Calculated properties

compound & space group & functional & mean atomic volume [A^3/atom] \\
\hline
IrFeMnSi & P4/nmm & DFT-r2SCAN & 12 \\